Calculated properties

| Formula | Space group | Theory | Energy separation to the next valence band of the same spin [eV] |
|---|---|---|---|
| Na₂GdTbO₄ | I4̄m2 | r2SCAN meta-GGA | 0.00 |
| AmSiF7 | P21 | r2SCAN meta-GGA | 0.00 |
| Li₂BaTcCl₈ | P1̄ | r2SCAN+rVV10 | 0.23 |
| Ba₅Ru₃O₁₂ | Pnma | r2SCAN meta-GGA | 0.00 |
| CsRe(PO₄)₂ | P3̄ | r2SCAN meta-GGA | 0.06 |
| InHfIrO₆ | P4₂nm | r2SCAN meta-GGA | 0.06 |
| KRhHCl₆ | P1 | r2SCAN+rVV10 | 0.01 |
| Sr₂YCu₂FeO₇ | Ima2 | r2SCAN+U | 0.00 |
| SrGa2NpBr8 | P2/m | r2SCAN+rVV10 | 0.09 |
| CsRbGd₂S₄ | P6̄m2 | r2SCAN+rVV10 | 0.00 |
| SrTcCl₆ | R3̄ | r2SCAN+rVV10 | 0.03 |
| RbTlAgCl6 | C2 | r2SCAN+rVV10 | 0.31 |